non-crystalline Ga-Zn oxide of metal composition Ga:Zn = 2:1, O atom (bonded to 2 Ga and 1 Zn; 2.77 Å from the defect) at an O vacancy holding one H (charge +1; as H on metal; the missing O was bonded to 2 Ga and 1 Zn; nearest metals Zn at 1.7 Å, Ga at 1.8 Å, Ga at 3.1 Å, Ga at 3.3 Å and Ga at 3.3 Å); DFT-r2SCAN (remark: not checked against measurements; a learned potential made the glass; without the cell's charged background, about 0.2 eV higher per unit of positive charge; with the core hole its sign may differ); initial-state O 1s binding-energy shift (relative to its element's mean in the defect-free film) -0.05 eV; initial-state O 1s binding-energy shift (relative to the same atom without the defect) 0.17 eV